Simulation summary

K₃Mn₂HfO₆ [C2]; r²SCAN+U; mass density 5.09 g/cm3; energy above the convex hull of competing phases 33 meV atom⁻¹
BiPO₄ [P2₁/m]; r²SCAN+rVV10; mass density 6.34 g/cm3; cohesive energy per atom 5.06 eV atom⁻¹; vs measured: density 6.323 g/cm³
Rh15IrAs8 [P-42m]; r2SCAN meta-GGA; mass density 10.50 g/cm3; energy above the convex hull of competing phases 13 meV atom⁻¹; cohesive energy per atom 5.15 eV atom⁻¹; electronic density of states at the Fermi level N(EF) 0.32 per eV per atom
orthorhombic NaTaO3 [Pnma]; r2SCAN meta-GGA; mass density 7.15 g/cm3; energy above the convex hull of competing phases -56 meV atom⁻¹; cohesive energy per atom 6.41 eV atom⁻¹; vs measured: density 7.127 g/cm³ (single crystal)
LiMoN₂ [P6₃/mmc]; r2SCAN meta-GGA; mass density 5.72 g/cm3; energy above the convex hull of competing phases 98 meV atom⁻¹; cohesive energy per atom 4.84 eV atom⁻¹; electronic density of states at the Fermi level N(EF) 0.54 per eV per atom
TaSeCl [F-43m]; vdW-DF-cx; mass density 7.60 g/cm3; energy above the convex hull of competing phases 97 meV atom⁻¹; electronic density of states at the Fermi level N(EF) 0.47 per eV per atom
MoNi20Zn2B6 [F-43m]; r2SCAN meta-GGA; mass density 8.64 g/cm3; energy above the convex hull of competing phases 3 meV atom⁻¹; cohesive energy per atom 5.04 eV atom⁻¹; electronic density of states at the Fermi level N(EF) 0.53 per eV per atom
Ni₅Cd₂GeB₂ [P4/mbm]; r2SCAN meta-GGA; mass density 8.87 g/cm3; energy above the convex hull of competing phases 121 meV atom⁻¹; cohesive energy per atom 4.28 eV atom⁻¹; electronic density of states at the Fermi level N(EF) 0.44 per eV per atom
Pt₇IrO₁₅F [P3₂]; B3LYP; mass density 12.29 g/cm3; energy above the convex hull of competing phases 119 meV atom⁻¹
CsSc2Zr4N7 [P-6m2]; r²SCAN+rVV10; mass density 6.11 g/cm3; cohesive energy per atom 6.58 eV atom⁻¹; electronic density of states at the Fermi level N(EF) 0.179 per eV per atom
HgCdSnGeAs4 [I-4]; r²SCAN+rVV10; mass density 6.30 g/cm3; energy above the convex hull of competing phases 70 meV atom⁻¹; cohesive energy per atom 2.77 eV atom⁻¹; electronic density of states at the Fermi level N(EF) 0.06 per eV per atom
NiSnF₈ [P1̄]; r²SCAN+rVV10; mass density 4.51 g/cm3; energy above the convex hull of competing phases 21 meV atom⁻¹; cohesive energy per atom 3.67 eV atom⁻¹
ZnB₁₂N₂ [R3̄m]; r2SCAN meta-GGA; mass density 3.28 g/cm3; cohesive energy per atom 6.00 eV atom⁻¹
LaGeTaO₆ [P312]; r2SCAN meta-GGA; mass density 6.80 g/cm3; energy above the convex hull of competing phases 37 meV atom⁻¹; cohesive energy per atom 6.56 eV atom⁻¹
spinel Sn3N4 [Fd-3m]; r2SCAN meta-GGA; mass density 7.41 g/cm3; energy above the convex hull of competing phases 96 meV atom⁻¹; cohesive energy per atom 4.02 eV atom⁻¹; vs measured: density 7.42 g/cm³ (γ, spinel)
Hf2Ga [P63/mmc]; r2SCAN meta-GGA; mass density 12.30 g/cm3; energy above the convex hull of competing phases 99 meV atom⁻¹; cohesive energy per atom 5.55 eV atom⁻¹; electronic density of states at the Fermi level N(EF) 0.88 per eV per atom
Mg15BeS16 [I-43m]; r²SCANh; mass density 2.09 g/cm3; energy above the convex hull of competing phases 45 meV atom⁻¹
AuAl [P213]; r2SCAN meta-GGA; mass density 11.24 g/cm3; energy above the convex hull of competing phases 98 meV atom⁻¹; cohesive energy per atom 3.82 eV atom⁻¹; electronic density of states at the Fermi level N(EF) 0.15 per eV per atom; vs measured: AuAl (monoclinic B31, P21/m): density 10.7 g/cm³
W₉TeO₃₀ [P2₁/m], spin-restricted; HSE06 hybrid DFT; mass density 6.85 g/cm3
3R-MoSeS [R3m]; r²SCAN+rVV10; mass density 5.96 g/cm3; energy above the convex hull of competing phases 7 meV atom⁻¹; cohesive energy per atom 4.77 eV atom⁻¹
NiGe₂O₆ [Pnnm]; r2SCAN meta-GGA; mass density 6.09 g/cm3; cohesive energy per atom 4.73 eV atom⁻¹
K₃VO₄ [Pnma]; r2SCAN meta-GGA; mass density 2.77 g/cm3; energy above the convex hull of competing phases -149 meV atom⁻¹; cohesive energy per atom 4.70 eV atom⁻¹
DyOCl [R3̄m]; r2SCAN meta-GGA; mass density 5.97 g/cm3; energy above the convex hull of competing phases -109 meV atom⁻¹
MgZn₃O₄ [Cm]; r2SCAN meta-GGA; mass density 5.00 g/cm3; energy above the convex hull of competing phases 25 meV atom⁻¹; cohesive energy per atom 4.13 eV atom⁻¹